Computed values

alpha-zirconium disulfate, (100) slab, top layer O (out of 3 O), then O, O, a half layer of S, 2 O (out of 3 O) and S; r2SCAN; shift of the outer O atoms toward the vacuum, relative to the slab midplane 0.26 Å
ordered GeTe0.8Se0.2 in C2/m, no. 12, (31-2) slab, top layer Ge5Te4Se, then Ge5Te4Se; r²SCAN+rVV10; shift of the outer Ge atoms toward the vacuum, relative to the slab midplane -0.13 Å; shift of the outer Te atoms toward the vacuum, relative to the slab midplane 0.12 Å; shift of the outer Se atoms toward the vacuum, relative to the slab midplane -0.10 Å
Ba2ZnSb2 in Ibam, (130) surface, ending in Ba over Sb and BaSb; r²SCAN+rVV10; shift of the outer Ba atoms toward the vacuum, relative to the slab midplane -0.17 Å
Ru (elemental ruthenium) in P63/mmc, no. 194, (10-11) slab, top layer a half layer of Ru, then Ru and Ru; r2SCAN; shift of the outer Ru atoms toward the vacuum, relative to the slab midplane -0.19 Å
BaZn(CN2)2 in Pbca, no. 61, (001) slab, top layer N, then C; r2SCAN; shift of the outer N atoms toward the vacuum, relative to the slab midplane -0.34 Å
Ta4FeP in P4/mcc, (001) surface, ending in half a plane of FeP over 4 Ta; r2SCAN; shift of the outer P atoms toward the vacuum, relative to the slab midplane -0.10 Å; shift of the outer Fe atoms toward the vacuum, relative to the slab midplane 0.10 Å
graphite (C) in P63/mmc, (0001) surface, ending in C over C; r²SCAN+rVV10; shift of the outer C atoms toward the vacuum, relative to the slab midplane 0.02 Å
YPdSn in P-62m, no. 189, (10-10) slab, top layer a half layer of YPdSn, then Sn; r2SCAN; shift of the outer Pd atoms toward the vacuum, relative to the slab midplane -0.24 Å; shift of the outer Y atoms toward the vacuum, relative to the slab midplane -0.26 Å; shift of the outer Sn atoms toward the vacuum, relative to the slab midplane 0.16 Å
AgRhF6 in P-1, no. 2, (010) slab, top layer F, then 2 F; r2SCAN; shift of the outer F atoms toward the vacuum, relative to the slab midplane 0.01 Å
ordered RhIn0.75Ga0.25 in P4/mmm, no. 123, (001) slab, top layer a half layer of In, then Rh and In; r2SCAN; shift of the outer In atoms toward the vacuum, relative to the slab midplane -0.33 Å
ordered Mg1.5Zn0.5In in P4/mmm, no. 123, (100) slab, top layer a half layer of ZnIn2, then 3 Mg; r2SCAN; shift of the outer Zn atoms toward the vacuum, relative to the slab midplane -0.34 Å; shift of the outer In atoms toward the vacuum, relative to the slab midplane -0.13 Å
BaMn2O3 in Immm, (010) surface, ending in BaMn2O3 over BaMn2O3; r²SCAN+U; shift of the outer Ba atoms toward the vacuum, relative to the slab midplane -0.11 Å; shift of the outer Mn atoms toward the vacuum, relative to the slab midplane -0.04 Å
Ti3P-type Ta3Si, (110) slab, top layer Ta, then Ta and TaSi; r2SCAN; shift of the outer Ta atoms toward the vacuum, relative to the slab midplane -0.26 Å
AlN (aluminium nitride) in P42/mnm, no. 136, (001) slab, top layer AlN, then AlN; r2SCAN; shift of the outer Al atoms toward the vacuum, relative to the slab midplane -0.17 Å; shift of the outer N atoms toward the vacuum, relative to the slab midplane -0.01 Å
niobium trisulphide-I, (001) slab, top layer 2 S, then 2 S and Nb; r²SCAN+rVV10; shift of the outer S atoms toward the vacuum, relative to the slab midplane 0.01 Å
CrN (chromium(III) nitride) in P-6m2, no. 187, (0001) slab, top layer a half layer of N, then Cr; r2SCAN; shift of the outer N atoms toward the vacuum, relative to the slab midplane -0.24 Å